Crystal	Space group	Method	Resistivity–mean free path product along the worst axis [×10⁻¹⁶ Ω m²]
NbSn5	Pmma	r2SCAN	29.5
Y2ZnGa3	P3m1	r2SCAN	16.4
Pd3Hg	I4/mmm	r2SCAN	18.1
Sc6Ge2SiSe3	C2/m	r2SCAN	55.3